Simulation summary

Crystal	Symmetry	Theory	Remark	Heat of formation [eV per atom]
BaSrV3O9	#9	PBE+U	-	-2.8
Mn2RhGa	P4/mmm	LDA	doubtful: it includes the strain energy of another functional's geometry	0.1